crystal; space group; case; theory; remark; result
KMnP; P4/nmm; -3% biaxial strain in the (001) plane; PET-OMat-S (machine-learned potential); not the ground state; "ΔE vs. the undeformed cell 7.877 meV per atom; mean biaxial stress (tension positive) -1.589 GPa"
Ba₂SnRuO₆; P4/mmm; -; r²SCAN; -; "DOS near E_F (about ±0.2 eV) 0.220 states/eV per atom; spin polarization near the Fermi level -78.80 %"
Pb₈SnSiGe₂; I4/mmm; -; PET-OMat-S (machine-learned potential); -; V/N 32.9 A^3/atom
ScNbAs2; P-6m2; at 10 GPa; GGA-PBEsol; -; "a-axis lattice constant 3.554 angstrom; lattice parameter c 12.65 angstrom; mass density 6.906 g/cm^3; ⟨d_NN⟩ 2.568 angstrom; shortest Sc–X distance (X in the first shell) 2.566 angstrom; largest Sc–ligand distance in the first coordination shell 2.637 angstrom"
Mg2CdZnS4; I-42m; -; GGA-PBE; -; effective mass of electrons 0.21 m₀
Sn2STe; Cm; -3% uniaxial strain along [100], other dimensions held; GGA-PBEsol; -; calculated E_g 0.00 eV
HfZr₂Ni₃Al₃; Amm2; -; MACE-MPA-0 (machine-learned potential); -; V/N 15.9 A^3/atom
Cu₂InAlO₄; P3̄m1; +3.6% uniaxial strain along [1-100]; DFT-LDA; -; V/N 11.7 A^3/atom
Si₃CGe₂; Cm; +2% biaxial strain in the (010) plane, other dimensions held; GGA-PBEsol; -; "DOS near E_F (about ±0.4 eV) 0.158 states/eV per atom; mean biaxial stress (tension positive) 4.553 GPa"
KFeS2; C2; on the lattice of KFeSe2; GGA-PBE; -; net magnetic moment μ 0.00 Bohr magnetons per atom
CsScSeTe; Fmmm; on the lattice of CsAlSeTe; GGA-PBEsol; -; effective mass of electrons 0.87 m₀
ScBi₄Mn₃O₁₂; C2; -; PBE+U; -; "a-axis lattice constant 9.702 angstrom; cell length b 5.788 angstrom; lattice parameter c 9.954 angstrom; ∠(a, c) of the conventional cell 109.3 °"
Mo2SSe3; P3m1; +1% biaxial strain in the (0001) plane; HSE06@PBE; -; calculated E_g 1.13 eV
ZrPdSn; F-43m; -; GGA-PBE; without LO-TO splitting; maximum zone-center phonon frequency (no LO-TO splitting) 188 cm^-1
Ga₂SeS; P6̄m2; P-6m2 order with 0% unlike pairs; PET-OMAD-S+D3(BJ) (machine-learned potential); -; relative energy vs. the P6̄m2 ordering with 33% heteroatomic pairs 0.499 meV per atom
YInAlN₃; C2/m; -; PET-OMat-S+D3(BJ) (machine-learned potential); -; "modulus of rigidity (Hill average) 107.9 GPa; VRH-averaged elastic modulus E 270.7 GPa; ν_H 0.254; longitudinal wave speed c_L in a polycrystal 7.129 km/s; shear sound speed (polycrystalline) 4.093 km/s; θ_D from elastic constants 595.9 K"
VFeP₂S₆; C2; at 1 GPa; rVV10; -; V/N 19.0 A^3/atom
PbSiGe2; P3m1; -; GGA-PBEsol; -; DOS near E_F (about ±0.4 eV) 0.178 states/eV per atom
Mo2S3Se; R3m; -3% biaxial strain in the (0001) plane; MACE-MPA-0+D3(BJ) (machine-learned potential); -; "ΔE vs. the undeformed cell 36.55 meV per atom; mean biaxial stress (tension positive) -11.33 GPa"
Cu3Bi2; P-3m1; -; GGA-PBE; -; V/N 22.0 A^3/atom
Mg₂GeZnO₄; R3m; -; WC; -; V/N 10.5 A^3/atom
CoTiO₂Br₂; -; atomically thin sheet; RPBE; doubtful; VBM depth below vacuum 5.72 eV
CsLiTe₂; P6₃/mmc; at 1.5 GPa; optB88-vdW; -; V/N 37.0 A^3/atom
InGaS2; -; sheet, on the lattice of InGaSe2; PBEsol+SOC; doubtful; VBM depth below vacuum 6.19 eV
ferroelectric LiTaO₃; -; -; r²SCAN; -; effective mass of electrons 1.09 m₀
Sc₃TiN₄; Pm3̄m; -; GGA-PBEsol; -; enthalpy of formation -2.03 eV atom⁻¹
TaNbN₂; P6̄m2; at 3 GPa; DFT-LDA; -; "density of states at the Fermi energy 0.186 states/eV per atom; Fermi-surface average of v_F 4.717 10⁵ m/s"
BaMnZn₂; P4/mmm; spins ferromagnetic; GGA-PBE; -; "DOS near E_F (about ±0.4 eV) 0.673 states/eV per atom; spin polarization near the Fermi level -20.33 %; largest local magnetic moment (spin contribution) 3.558 Bohr magnetons; modulus of rigidity (Hill average) 17.57 GPa; VRH-averaged elastic modulus E 46.57 GPa; second-order elastic constant C11 44.35 GPa"
MgZnO₂; P3m1; -; DFT-LDA; "doubtful; without LO-TO splitting"; maximum zone-center phonon frequency (no LO-TO splitting) 555 cm^-1
K₂AgInF₆; Fm3̄m; -; GGA-PBEsol; -; "mass density 3.989 g/cm^3; ⟨d_NN⟩ 2.314 angstrom; a-axis lattice constant 8.840 angstrom; average nearest-neighbor distance at the 12-coordinate K site 3.128 angstrom"
Cd₂ZnTe₃; Cmc2₁; -1% biaxial strain in the (010) plane; PBE0@PBE; -; calculated E_g 2.38 eV
pyrite-type ZnSe₂; Pa3̄; -; GGA-PBEsol; -; calculated minimum direct band gap 0.821 eV